First-principles data

hexagonal Ba3Sr3Bi2N2 [P6_3/mmc], at T = 300 K; r²SCAN+rVV10; 50% quantile of the κL-weighted phonon frequency distribution for a 100 nm grain size: 46 cm-1; 90% quantile of the κL-weighted phonon frequency distribution for a 100 nm grain size: 254 cm-1
orthorhombic Ba2CaPd3O6 [Fmmm]; r²SCAN; specific heat at constant volume at 298 K: 0.340 kJ/(kg K)
CuAuIn2Te4 [I-4]; r²SCAN+rVV10; root-mean-square displacement of Cu along one axis at 0 K: 0.054 Å; root-mean-square displacement of Au along one axis at 0 K: 0.049 Å; root-mean-square displacement of In along one axis at 0 K: 0.044 Å; root-mean-square displacement of Te along one axis at 0 K: 0.041 Å
ε-NiIn; r²SCAN; plasma frequency along the a axis: 3.0 eV; Drude plasma energy ħω_p in the c direction: 7.9 eV
Cu2ZnSiSe4 [I-4], at 300 K; r²SCAN; κph ∥ a: 4.8 W/mK; κph ∥ b: 4.8 W/mK; lattice thermal conductivity along the c axis: 4.8 W/mK
CsGa3S5 [P21/c]; r²SCAN+rVV10; √⟨u_a²⟩ of Cs at 298 K: 0.145 Å; rms displacement of Cs along the b axis at 298 K: 0.166 Å; rms displacement of Cs along c at 298 K: 0.166 Å; √⟨u_a²⟩ of Ga at 298 K: 0.113 Å; rms displacement of Ga along the b axis at 298 K: 0.107 Å; rms displacement of Ga along c at 298 K: 0.109 Å
orthorhombic K2GeAs2 [Ibam], at T = 300 K; r²SCAN+rVV10; 50% quantile of the κL-weighted phonon frequency distribution for a 100 nm grain size: 44 cm-1; 90% quantile of the κL-weighted phonon frequency distribution for a 100 nm grain size: 166 cm-1
cubic In7RhGeO8 [F-43m], electron carriers; HSE06 + spin-orbit coupling; Seebeck coefficient (1e+18 cm⁻³ doping, 900 K): -439 μV K⁻¹; Seebeck coefficient (1e+19 cm⁻³ doping, 900 K): -247 μV K⁻¹; Seebeck coefficient (1e+20 cm⁻³ doping, 900 K): -94 μV K⁻¹
tetragonal Ca6VO8 [I4/mmm]; PBEsol+U (remark: has imaginary modes; without LO-TO splitting); highest phonon wavenumber at q = 0 (without LO–TO splitting): 566 cm-1
AgZnF3 [R-3c]; r²SCAN (remark: has imaginary modes); ε∞: 2.86; refractive index (RI): 1.69; birefringence Δn: 0.007; sub-bandgap reflectance: 0.066; electronic polarizability: 5.67 Å³ per formula unit; highest polar longitudinal optical phonon frequency: 479 cm-1
Pd7P3 [R-3]; PBEsol; phonon energy at which the cumulative resistivity at 77 K reaches 50% of its total: 7.4 meV
half-Heusler LiMgBi [F-43m]; r²SCAN and r²SCAN+rVV10 (remark: signs depend on the cell's orientation); optical-phonon contribution to the Pockels tensor element r41: 0.63 pm/V
LiTi2(PO4)3 [R-3c]; r²SCAN; rms displacement of Li along c at 298 K: 0.133 Å; rms displacement of Li perpendicular to c at 298 K: 0.327 Å; rms displacement of Ti along c at 298 K: 0.068 Å; rms displacement of Ti perpendicular to c at 298 K: 0.069 Å; rms displacement of P along c at 298 K: 0.077 Å; rms displacement of P perpendicular to c at 298 K: 0.065 Å
orthorhombic La3InS6 [P2_12_12]; r²SCAN; average phonon frequency of the La atoms: 111 cm-1; average phonon frequency of the In atoms: 116 cm-1; average phonon frequency of the S atoms: 216 cm-1
ScTiTaO6 [P42nm], holes; r²SCAN + spin-orbit coupling; Seebeck coefficient (1e+18 cm⁻³ doping, 300 K): 587 μV K⁻¹; Seebeck coefficient (1e+19 cm⁻³ doping, 300 K): 389 μV K⁻¹; Seebeck coefficient (1e+20 cm⁻³ doping, 300 K): 199 μV K⁻¹; Seebeck coefficient (1e+21 cm⁻³ doping, 300 K): 56 μV K⁻¹
tetragonal Ba5Y8Zn4O21 [I4/m], at T = 600 K; r²SCAN; κph ∥ a: 1.9 W/mK; κph ∥ b: 1.9 W/mK; lattice thermal conductivity along the c axis: 2.2 W/mK
orthorhombic MgScO(BO3) [Pmc2_1]; r²SCAN; refractive index for polarisation parallel to the a-axis: 1.794; nb: 1.860; index of refraction for c-polarized light: 1.796
Na2SeO4 [Fddd], electrons; HSE06 + spin-orbit coupling; Seebeck coefficient (1e+18 cm⁻³ doping, 300 K): -407 μV K⁻¹; Seebeck coefficient (1e+19 cm⁻³ doping, 300 K): -216 μV K⁻¹; Seebeck coefficient (1e+20 cm⁻³ doping, 300 K): -70 μV K⁻¹
monoclinic La2MgTiO6 [P2_1/c], at T = 600 K; r²SCAN; lattice contribution to the thermal conductivity: 2.4 W/mK; phonon thermal conductivity of the isotopically pure crystal: 2.4 W/mK; lattice thermal conductivity κL for 100 nm grains: 2.0 W/mK; phononic thermal diffusivity: 0.77 mm²/s; volumetric specific heat at constant volume: 3.18 MJ/(m³ K); heat-capacity-weighted phonon–phonon linewidth in per cent of frequency: 6.5
tetragonal BaNdMn2O5 [P4/mmm]; r²SCAN+U; enthalpy of formation: -2.80 eV atom⁻¹
monoclinic Cu2HgSiTeS3 [Cm]; r²SCAN; Si–S nearest-neighbor distance: 2.15 Å; Cu–S nearest-neighbor distance: 2.31 Å; Si–Te nearest-neighbor distance: 2.51 Å; Hg–S nearest-neighbor distance: 2.55 Å
tetragonal Sr2SbH [P4/nmm]; r²SCAN+rVV10; specific heat at constant volume at 298 K: 0.270 kJ/(kg K)
orthorhombic TiCoP [Pnma], electron carriers; r²SCAN + spin-orbit coupling (remark: The undoped crystal's own electrons and holes change the coefficient by 10 μV/K or more up to 10²⁰ per cm³ at 300 K, up to 10²¹ at 600 K and up to 10²¹ at 900 K, and the second set's often at heavier doping and lower temperature too. Those values, of which some even have their sign reversed, hang on the overlap, and on giving electrons and holes the same relaxation time. r2SCAN can close a real gap. HSE06 gives these bands no gap); Seebeck coefficient (1e+18 cm⁻³ doping, 900 K): -9 μV K⁻¹; Seebeck coefficient (1e+19 cm⁻³ doping, 900 K): -9 μV K⁻¹; Seebeck coefficient (1e+20 cm⁻³ doping, 900 K): -12 μV K⁻¹; Seebeck coefficient (1e+21 cm⁻³ doping, 900 K): -35 μV K⁻¹
monoclinic Co2(OH)3Cl [C2/m]; r²SCAN+U; calculated Eg: 3.03 eV